DFT results

crystal & case & method & remark & base-10 logarithm of the rate constant in s⁻¹ at 200 °C & base-10 logarithm of the rate constant in s⁻¹ at 300 °C & base-10 logarithm of the rate constant in s⁻¹ at 400 °C \\
\hline
carbon outdiffusion at the molybdenum (100) surface & 1.3 C/nm², subsurface (≤ 2.15 Å deep) → surface, most stable site of each & rev-vdW-DF2 + harmonic transition-state theory & this method missed its lab check & -9.4 & -5.5 & -2.7 \\
inward diffusion of P at the Si-terminated C49-TiSi2(021) surface & axes a < c < b, 1.2 P atoms/nm², from its most stable site on the surface to that up to 2.37 Å deep & RPBE + harmonic transition-state theory on rescaled rev-vdW-DF2 geometries and vibrations & not checked against measurements; the real surface would probably be partly covered by its own adatoms; the saddle leads to a state with a displaced host atom & -27.8 & -20.8 & -16.0 \\